First-principles data

formula & space group & theory & lowest zone-center optical phonon frequency (negative if imaginary) [1/cm] & isotropic average of the lattice thermal conductivity tensor at 300 K [W/m·K] & isotropic average of the lattice thermal conductivity tensor at 300 K in the absence of isotopic disorder [W/m·K] \\
\hline
Be$_2$Cd$_2$STe$_3$ & Pmm2 & PET-MAD-S 1.6 (machine-learned potential) & 30.10 & 3.913 & 4.011 \\